{"formula": "amorphous InGaZnO4 of low density (5.53 g/cm³)", "case": "O atom (bonded to 2 Ga and 1 Zn; 3.72 Å from the defect) at an O vacancy holding two H (charge +2; as one H on metal and a hydroxyl; the missing O was bonded to 2 In and 1 Zn; nearest metals In at 2.1 Å, In at 2.1 Å, Zn at 2.6 Å, Zn at 3.6 Å and Zn at 3.6 Å)", "xc": "DFT-r2SCAN", "remark": "not checked against measurements; a learned potential made the glass; without the cell's charged background, about 0.2 eV higher per unit of positive charge; with the core hole its sign may differ", "initial-state O 1s core-level binding energy shift relative to the O average in the defect-free film [eV]": 0.54, "O 1s binding energy shift in the initial-state approximation, relative to the same atom without the defect [eV]": 0.20}
{"formula": "amorphous In-Ga oxide (In:Ga = 1:2)", "case": "O atom (neighbours Ga at 1.86 Å (which has 5 O), In at 2.01 Å (5 O), In at 2.21 Å (5 O)), defect-free, quenched sample 2", "xc": "DFT-r2SCAN", "remark": "not checked against measurements; a learned potential made the glass", "initial-state O 1s core-level binding energy shift relative to the O average in the defect-free film [eV]": -0.26}
{"formula": "Ga₂O₃ in the amorphous phase", "case": "O atom (neighbours Ga at 1.87 Å (which has 5 O), Ga at 1.89 Å (5 O), Ga at 1.89 Å (4 O); 2.71 Å from the defect) at an O vacancy (charge +2; the missing O was bonded to 3 Ga; nearest metals Ga at 1.9 Å, Ga at 2.1 Å, Ga at 2.3 Å, Ga at 3.0 Å and Ga at 3.1 Å)", "xc": "DFT-r2SCAN", "remark": "not checked against measurements; a learned potential made the glass; includes a lasting rearrangement of the glass; without the cell's charged background, about 0.2 eV higher per unit of positive charge; with the core hole its sign may differ", "initial-state O 1s core-level binding energy shift relative to the O average in the defect-free film [eV]": 0.26, "O 1s binding energy shift in the initial-state approximation, relative to the same atom without the defect [eV]": -0.41}
{"formula": "In-Ga-Zn oxide (amorphous, 4:2:3 metal atomic ratio)", "case": "O atom (bonded to 2 In, 1 Ga and 1 Zn; 2.62 Å from the defect) at an O vacancy holding one H (charge -1; as H on metal; the missing O was bonded to 3 In and 1 Zn; nearest metals In at 2.2 Å, In at 2.2 Å, Zn at 2.3 Å, In at 2.3 Å and Ga at 3.2 Å)", "xc": "DFT-r2SCAN", "remark": "not checked against measurements; a learned potential made the glass; it may ionize in a larger cell; metals trap two of the electrons, and in HSE06 such forms are almost never as stable as charge +1; without the cell's charged background, about 0.2 eV higher per unit of positive charge; with the core hole its sign may differ", "initial-state O 1s core-level binding energy shift relative to the O average in the defect-free film [eV]": 0.06, "O 1s binding energy shift in the initial-state approximation, relative to the same atom without the defect [eV]": 0.17}
{"formula": "In-Ga-Zn oxide (amorphous, 2:1:3 metal atomic ratio)", "case": "O atom (bonded to 1 In and 2 Zn; to 1 In, 1 Ga and 2 Zn without the defect; 3.82 Å from the defect) at an O vacancy holding one H (charge -1; as H on metal; the missing O was bonded to 1 In, 1 Ga and 2 Zn; nearest metals In at 1.9 Å, Ga at 1.9 Å, Zn at 2.4 Å, Zn at 2.4 Å and Zn at 3.4 Å)", "xc": "DFT-r2SCAN", "remark": "not checked against measurements; a learned potential made the glass; it may ionize in a larger cell; metals trap two of the electrons, and in HSE06 such forms are almost never as stable as charge +1; without the cell's charged background, about 0.2 eV higher per unit of positive charge; with the core hole its sign may differ", "initial-state O 1s core-level binding energy shift relative to the O average in the defect-free film [eV]": -0.96, "O 1s binding energy shift in the initial-state approximation, relative to the same atom without the defect [eV]": -0.43}
{"formula": "In-Ga-Zn oxide (amorphous, 2:1:1 metal atomic ratio)", "case": "O atom (bonded to 3 In and 1 Ga; 2.92 Å from the defect) at an O vacancy holding one H (charge -1; as H on metal; the missing O was bonded to 1 In, 1 Ga and 1 Zn; nearest metals Zn at 1.9 Å, In at 2.2 Å, Ga at 2.4 Å, Ga at 3.0 Å and Ga at 3.4 Å)", "xc": "DFT-r2SCAN", "remark": "not checked against measurements; a learned potential made the glass; metals trap two of the electrons, and in HSE06 such forms are almost never as stable as charge +1; includes a lasting rearrangement of the glass; without the cell's charged background, about 0.2 eV higher per unit of positive charge; with the core hole its sign may differ", "initial-state O 1s core-level binding energy shift relative to the O average in the defect-free film [eV]": 0.53, "O 1s binding energy shift in the initial-state approximation, relative to the same atom without the defect [eV]": 0.30}